Computed values

1. COH/MoSi2(110) (tetragonal phase, Mo/Si-terminated): optB88-vdW//rev-vdW-DF2 (remark: the same calculation in rev-vdW-DF2 missed its lab check) formation energy (against CH4(g), H2O(g) and H2(g)) 1.27 eV
2. Ti(NH2)I2 adsorbed on N/Ti-terminated TiN(100): r2SCAN+rVV10//rev-vdW-DF2 (remark: the same calculation in rev-vdW-DF2 missed its lab check) formation energy (against Ti(s), HI(g), NH3(g) and H2(g)) -5.87 eV